Computed values

We ran r2SCAN+rVV10 with HSE06 band edges on the C_O defect in O1-NiO2 (reservoirs: phases into which the host would decompose) (remark: further charges may be stable) and found that its formation energy in the 0 charge state with the Fermi level at the valence band maximum is 9.76 eV, its formation energy in the -1 charge state with the Fermi level at the valence band maximum is 11.56 eV and its formation energy in the -2 charge state with the Fermi level at the valence band maximum is 14.79 eV. We ran r2SCAN with HSE06 band edges on the Bi_Pt defect in lisiguangite (BiCuPtS3) (under the most favorable growth conditions for the defect) and found that its formation energy in the -1 charge state with the Fermi level at the valence band maximum is 2.06 eV. When the S_Cl defect in AuCl (I4_1/amd) (reservoirs: phases into which the host would decompose) is calculated with r2SCAN+rVV10 with HSE06 band edges, the formation energy in the +1 charge state with the Fermi level at the valence band maximum is 1.67 eV, the formation energy in the 0 charge state with the Fermi level at the valence band maximum is 0.76 eV and the formation energy in the -1 charge state with the Fermi level at the valence band maximum is 1.83 eV. When Li on Mg's site in MgSeO4 (Cmcm) (in equilibrium with the phases into which the crystal would decompose) is calculated with r2SCAN with HSE06 band edges (remark: further charges may be stable), the formation energy in the 0 charge state with the Fermi level at the valence band maximum is 1.52 eV and the formation energy in the -1 charge state with the Fermi level at the valence band maximum is 3.17 eV. We ran r2SCAN with HSE06 band edges on the P_N defect in Y2(CN2)3 (R-3c) (reservoirs: phases into which the host would decompose) (remark: further charges may be stable) and found that its formation energy in the +4 charge state with the Fermi level at the valence band maximum is 0.19 eV, its formation energy in the +3 charge state with the Fermi level at the valence band maximum is 0.95 eV, its formation energy in the +2 charge state with the Fermi level at the valence band maximum is 0.83 eV, its formation energy in the +1 charge state with the Fermi level at the valence band maximum is 1.96 eV, its formation energy in the 0 charge state with the Fermi level at the valence band maximum is 3.20 eV and its formation energy in the -1 charge state with the Fermi level at the valence band maximum is 7.81 eV. We ran r2SCAN with HSE06 band edges on F on O's site in Na2Ca3B5O8(SO4)2(OH)2Cl (C2/c) (site 8f at 0.15 0.14 0.27, in the growth that favours it most) and found that its formation energy in the +1 charge state with the Fermi level at the valence band maximum is -1.63 eV and its formation energy in the -1 charge state with the Fermi level at the valence band maximum is 8.68 eV. When the H_i defect in MgZnSe2 (Pmn2_1) (under the most favorable growth conditions for the defect) is calculated with r2SCAN+rVV10 with HSE06 band edges, the formation energy in the +1 charge state with the Fermi level at the valence band maximum is 0.50 eV and the formation energy in the -1 charge state with the Fermi level at the valence band maximum is 3.77 eV. When the In_Cd defect in chalcopyrite CdSnAs2 (under the most favorable growth conditions for the defect) is calculated with r2SCAN+rVV10 with HSE06 band edges (remark: further charges may be stable), the formation energy in the +1 charge state with the Fermi level at the valence band maximum is -0.36 eV and the formation energy in the 0 charge state with the Fermi level at the valence band maximum is -0.10 eV. When the Cu_i defect in monoclinic Cu2GeS3 (under the most favorable growth conditions for the defect) is calculated with r2SCAN with HSE06 band edges (remark: further charges may be stable), the formation energy in the +1 charge state with the Fermi level at the valence band maximum is 1.02 eV and the formation energy in the -1 charge state with the Fermi level at the valence band maximum is 3.38 eV. When the B_Si defect in LaSiBO5 stillwellite (P3_1) (under the most favorable growth conditions for the defect) is calculated with r2SCAN with HSE06 band edges, the formation energy in the +1 charge state with the Fermi level at the valence band maximum is 0.54 eV, the formation energy in the 0 charge state with the Fermi level at the valence band maximum is 1.51 eV and the formation energy in the -1 charge state with the Fermi level at the valence band maximum is 3.04 eV. We ran r2SCAN with HSE06 band edges on the O_F defect in BiB2O4F (P3_2) (under the most favorable growth conditions for the defect) (remark: further charges may be stable) and found that its formation energy in the 0 charge state with the Fermi level at the valence band maximum is 1.54 eV and its formation energy in the -1 charge state with the Fermi level at the valence band maximum is 3.20 eV. When Al on Zr's site in PbZrO3 (Pbam) (in the growth that favours it most) is calculated with r2SCAN with HSE06 band edges, the formation energy in the -1 charge state with the Fermi level at the valence band maximum is 2.24 eV.